{"formula": "tetragonal Co-Ni-Ga compound Co₂NiGa₃(110)", "sg": "#123", "case": "3.9 Å thick film", "xc": "HSE", "net magnetization [μB/atom]": 0.56}